Simulation summary

We ran DFT-r2SCAN on SrCa4Pd [Immm] and found that its states at the Fermi level per eV per atom of its element (Sr 4d) is 1.10, its states at the Fermi level per eV per atom of its element (Ca 3d) is 0.53 and its states at the Fermi level per eV per atom of its element (Pd 4d) is 0.13. We ran r²SCAN+U on NaLiFe2Si4O12 [C2] and found that its volume is 10.6 Å³ per atom. When V3Hg2Br8 [C2/m, #12] is calculated with r²SCAN+U+rVV10, the states at Fermi level with spin-orbit coupling is 0.33 per eV per atom. We ran r²SCAN+rVV10 on BaPtBi [C2/m] and found that its field gradient Vzz (Ba) is -7.07 ×10²¹ V/m², its field gradient's asymmetry (Ba) is 0.48, its quadrupole coupling size (Ba) is 40.3 MHz, its highest NQR line (Ba) is 20.9 MHz, its field gradient Vzz (Bi) is -46.1 ×10²¹ V/m² and its field gradient's asymmetry (Bi) is 0.76. When Fe5Li6O12 [C2, #5] is calculated with r²SCAN+U shifted to the HSE06 gap, the calculated onset above band gap is 0.14 eV, the onset of direct absorption at 10 per μm is 1.71 eV, the direct absorption at 589 nm is 31 per μm and the efficiency of an ideal solar cell 0.5 μm thick by direct absorption is 27.8 %. When Ir4La3Ge4 [Immm, #71] is calculated with DFT-r2SCAN, the interband ε2 (3 eV) is 14 and the interband ε2 (5 eV) is 9.5. When GaScSr2Te5 [Cmc2_1, #36] is calculated with r²SCAN+rVV10, the elastic constant (C11) is 82.5 GPa, the elastic constant (C12) is 18.9 GPa, the elastic constant (C13) is 26.3 GPa, the elastic constant (C22) is 52.0 GPa, the elastic constant (C23) is 28.0 GPa and the elastic constant (C33) is 54.1 GPa. When Zn2CdTe3 [Cc, #9] is calculated with r²SCAN+rVV10, the field gradient Vzz (Cd) is 0.90 ×10²¹ V/m² and the field gradient's asymmetry (Cd) is 0.48. When Ga3AuCa2 [Fmmm, #69] is calculated with DFT-r2SCAN, the resistivity times mean free path along worst axis is 22.2 ×10⁻¹⁶ Ω m². We ran DFT-r2SCAN on Sr2Zn3AlSi4 [P-4m2] and found that its states at the Fermi level per eV per atom of its element (Sr 4d) is 0.14, its states at the Fermi level per eV per atom of its element (Zn 3d) is 0.009, its states at the Fermi level per eV per atom of its element (Al 3p) is 0.11 and its states at the Fermi level per eV per atom of its element (Si 3p) is 0.16. We ran GW (G0W0 from r²SCAN) on CsNaTe [P4/nmm] and found that its calculated least direct gap is 3.94 eV, its quasiparticle weight at valence top is 0.78, its quasiparticle weight at conduction bottom is 0.82, its calculated band gap with spin-orbit coupling is 3.60 eV and its calculated least direct gap with spin-orbit coupling is 3.71 eV. When VWSe4 [P-6m2] is calculated with r²SCAN+rVV10, the magnetisation is 0.094 T and the spin polarisation at Fermi level is -37 %. We ran DFT-r2SCAN on VBaF7 [P2_1/m, #11] and found that its energy of formation is -3.35 eV per atom. When Ni2TmGe2 [I4/mmm, #139] is calculated with DFT-r2SCAN, the resistivity times mean free path along worst axis is 12.3 ×10⁻¹⁶ Ω m². When kyanite (Al2SiO5) [P-1] is calculated with DFT-r2SCAN, the elastic constant (C11) is 387 GPa, the elastic constant (C12) is 67.2 GPa, the elastic constant (C13) is 112 GPa, the elastic constant (C22) is 394 GPa, the elastic constant (C23) is 107 GPa and the elastic constant (C33) is 377 GPa. When Tb2CuB8O16 [P21/c] is calculated with r²SCAN shifted to the HSE06 gap (remark: 4f levels left out), the onset of direct absorption at 1 per μm is 5.93 eV, the calculated onset above band gap is 1.35 eV, the onset of direct absorption at 10 per μm is 6.31 eV, the direct absorption at 589 nm is 0.00 per μm and the efficiency of an ideal solar cell 0.5 μm thick by direct absorption is 0.0 %.